First-principles data

Within r2SCAN+D3(BJ), Ta2PTe7I2 [P1] (far pair) is found to have an interaction energy of the pair (negative for attraction) of -0.486 eV.
TiCo7Al8 [No. 65] (pair in the middle configuration) was studied in r2SCAN+rVV10 (remark: doubtful: the reference from which the result counts may be unsound), where its interaction energy of the pair (negative for attraction) equals -0.464 eV.
LaMo11Ir4 [No. 1] (pair in the middle configuration) was studied in HSE12s (remark: doubtful: it includes the strain energy of another functional's geometry), where its interaction energy of the pair (negative for attraction) equals -1.813 eV.
AlPt13Pd2 [No. 38] (pair in the middle configuration) was studied in DFT (r2SCAN) (remark: doubtful), where its interaction energy of the pair (negative for attraction) equals 0.414 eV.
Ir4NbSn7 [No. 38] (pair in the middle configuration) was studied in DFT (r2SCAN) (remark: doubtful), where its interaction energy of the pair (negative for attraction) equals 0.197 eV.
Ti4Nb4Mo7Pb [No. 74] (two widely spaced dopants) was studied in vdW-DF3-opt1 (remark: doubtful: it includes the strain energy of another functional's geometry), where its interaction energy of the pair (negative for attraction) equals 0.438 eV.
Within DFT (PBEsol), Pd7AuNi4Zn4 [No. 71] (two solute atoms near each other) (remark: doubtful: the cells may differ in a second way, such as a distortion that only some of them made, so their differences needn't come from the stated change) is found to have an interaction energy of the pair (negative for attraction) of -0.320 eV.
Within EAM (force field), Ag9PdCu6 [No. 12] (two widely spaced dopants) is found to have an interaction energy of the pair (negative for attraction) of -0.005 eV.
Within DFT (r2SCAN), Nb4TaIr11 [No. 38] (two solute atoms near each other) (remark: doubtful) is found to have an interaction energy of the pair (negative for attraction) of 0.343 eV.
Cd3Zn6Se3AsTe5 [P1] (close pair) was studied in r2SCAN+rVV10+SOC (remark: doubtful: it includes the strain energy of another functional's geometry), where its interaction energy of the pair (negative for attraction) equals 0.099 eV.
Within DFT (r2SCAN), W9Tl2Si16 [No. 5] (pair in the middle configuration) (remark: doubtful) is found to have an interaction energy of the pair (negative for attraction) of -0.495 eV.
Within hybrid DFT (HSE06), ZnRu7Si8 [Cmmm] (middle pair) (remark: doubtful: it includes the strain energy of another functional's geometry) is found to have an interaction energy of the pair (negative for attraction) of -0.228 eV.
Within DFT (PBEsol), Mg2Cd2Zn4AsTe7 [No. 8] (pair in the middle configuration) is found to have an interaction energy of the pair (negative for attraction) of 0.001 eV.
AuSi7C8 [No. 8] (two solute atoms near each other) was studied in DFT (r2SCAN), where its interaction energy of the pair (negative for attraction) equals -1.073 eV.
In5SnSe6 [No. 8] (pair in the middle configuration) was studied in DFT (PBEsol) (remark: doubtful), where its interaction energy of the pair (negative for attraction) equals -0.108 eV.
Within MACE-MPA-0 (machine-learned potential), Cu4Zn2Sn2SeS7 [No. 1] (two solute atoms near each other) is found to have an interaction energy of the pair (negative for attraction) of -0.009 eV.
SnPt7Al4 [No. 8] (two widely spaced dopants) was studied in r2SCAN+SOC (remark: doubtful: it includes the strain energy of another functional's geometry), where its interaction energy of the pair (negative for attraction) equals 1.007 eV.
Within hybrid DFT (HSE06), Mg19Sn2In3 [P1] (close pair) (remark: doubtful: it includes the strain energy of another functional's geometry) is found to have an interaction energy of the pair (negative for attraction) of 0.135 eV.
Zr2Rh25 [Immm] (close pair) was studied in hybrid DFT (HSE06) (remark: doubtful: it includes the strain energy of another functional's geometry), where its interaction energy of the pair (negative for attraction) equals 0.449 eV.
Ag13Al2Ga11O26 [P-1] (close pair) was studied in PBE0 (remark: doubtful: it includes the strain energy of another functional's geometry), where its interaction energy of the pair (negative for attraction) equals -0.014 eV.
Ga19Pb2N9P12 [No. 1] (two solute atoms near each other) was studied in DFT (r2SCAN) (remark: doubtful: the cells may differ in a second way, such as a distortion that only some of them made, so their differences needn't come from the stated change), where its interaction energy of the pair (negative for attraction) equals -3.155 eV.
Ta4SbS7 [P-3m1] (far pair) was studied in DFT (LDA) (remark: doubtful: it includes the strain energy of another functional's geometry), where its interaction energy of the pair (negative for attraction) equals 0.233 eV.
Within HSE12, Sc9SbGe6 [No. 162] (two widely spaced dopants) (remark: doubtful: it includes the strain energy of another functional's geometry) is found to have an interaction energy of the pair (negative for attraction) of 0.420 eV.
Ti4Ag2Al9Fe [Cm] (close pair) was studied in MACE-MPA-0 (machine-learned potential), where its interaction energy of the pair (negative for attraction) equals 0.195 eV.